First-principles data

Calculations on the (010) surface of SrZn2Sn2 (space group P21/m) (9.0 Å film) with hybrid DFT (HSE06) (remark: doubtful: it includes the strain energy of another functional's geometry) yield a surface energy of 0.61 J/m².

Calculations on Cd₅S₄Se(112̄0) surface (space group R3̄m) (slab thickness = 7.7 Å) with MACE-MPA-0 (machine-learned potential) yield a surface energy of 0.44 J/m².

With MACE-MPA-0 (machine-learned potential), we obtain for SrSc₂In₃(101) surface (space group P4/mmm) (slab thickness = 3.5 Å) a surface energy of 0.97 J/m².

With PET-OMat-S (machine-learned potential), we obtain for LaSc₅Rh₄(101) surface (space group P4/mmm) (slab thickness = 12.6 Å) a surface energy of 1.53 J/m².

With EAM (force field), we obtain for δ-Al₃Ni₂(112̄0) surface (slab thickness = 4.0 Å) a surface energy of 1.59 J/m².

With r2SCAN+D3(BJ)-ATM, we obtain for Cu₂Al(101̄0) surface (space group P3̄m1) (slab thickness = 3.6 Å) a surface energy of 1.97 J/m².

Calculations on MoSi2-type Ti₂Pd(101) surface (space group I4/mmm) (slab thickness = 5.9 Å) with DFT-PBEsol yield a surface energy of 2.24 J/m².

With optB88-vdW, we obtain for ScHfN(112̄0) surface (space group P3m1) (slab thickness = 8.0 Å) (remark: doubtful: it includes the strain energy of another functional's geometry) a surface energy of 2.01 J/m².